CeP (space group Fm-3m) | r²SCAN+rVV10 (remark: the magnetic order is undecided) | magnetic moment per atom: 0.44 μB/atom
pirquitasite (AZTS) (space group I-4, #82) | r²SCAN+rVV10 | magnetic moment per atom: 0.00 μB/atom
O12RaSr3Ti4 (space group P4/mmm, #123) | r2SCAN | magnetic moment per atom: 0.00 μB/atom
Mg2PdAl3 (space group R-3m) | r2SCAN | magnetic moment per atom: 0.00 μB/atom
AsSe4Th5 (space group Immm, #71) | r2SCAN | magnetic moment per atom: 0.00 μB/atom
chalcopyrite CdSiAs2 (space group I-42d) | rev-vdW-DF2 | magnetic moment per atom: 0.00 μB/atom
La12Ni6O25 (space group C222, #21) | r2SCAN (remark: the magnetic order is undecided) | magnetic moment per atom: 0.08 μB/atom
PtIn6Ge2O9 (space group Fm-3m) | r2SCAN | magnetic moment per atom: 0.00 μB/atom
InNi4 (space group I4/m, #87) | r2SCAN | magnetic moment per atom: 0.32 μB/atom
BGa3Ta5 (space group P63/mcm, #193) | r2SCAN | magnetic moment per atom: 0.00 μB/atom
Al3Ca3GeO12Ta (space group Ia-3, #206) | HSE06 | magnetic moment per atom: 0.00 μB/atom
AsCu4LaP2 (space group P4/nmm, #129) | r2SCAN | magnetic moment per atom: 0.00 μB/atom